vdW-DF2 predicts that Al₄Ni [#12] has a D(E) averaged from about 0.4 eV below to about 0.4 eV above E_F of 0.349 states/eV per atom.
vdW-DF3-opt1 predicts that ZrCoBC [#129] has a D(E) averaged from about 0.2 eV below to about 0.2 eV above E_F of 0.306 states/eV per atom.
DFT (LDA) predicts that neutral silver in an interstitial position in 4H-carborundum [#186] (72-atom cell, μ_i = μ_i(pure element)) (remark: doubtful: it includes the strain energy of another functional's geometry) has a defect formation energy of 9.85 eV.
DFT-PBEsol gives Ta₂WCo₁₂ [#87] a D(E) averaged from about 0.4 eV below to about 0.4 eV above E_F of 1.337 states/eV per atom, a spin polarization around the Fermi energy of -19.30 %, a largest local spin magnetic moment μ_spin of 0.950 μB and a TaCo₄–WCo₄ mixing energy (I4/m endmembers as reference) of 0.533 meV per atom.